DFT results

We ran r2SCAN+rVV10 on the reaction In-O + HF → In-F + H-O of one molecule with one In-O bond in amorphous phase of InGaZnO4 (at one 2.13 Å bond picked as typical, with the attacked In bonded to 6 O, and the leaving O to 1 Ga and 2 In at angles of 98° and 136° to the bond, before the molecule comes) (remark: a learned potential made the glass) and found that its attacked-In Bader charge is 1.92 e and its leaving O Bader charge is -1.29 e.